DFT results

Formula  System  Method  Remark  Reaction energy (each species adsorbed separately) [eV]
the reaction CH3CH2CH2* → CH3CH2CH* + H* on Mo(110)  -  optB88-vdW//rev-vdW-DF2  not checked against measurements  -0.30
reaction PhEt* + O* → cyclo[C(CH2CH2)CHCHCHCHCH]* + OH* on Ru(10-15)  PhEt: ethylbenzene  optB88-vdW//rev-vdW-DF2  not checked against measurements  0.05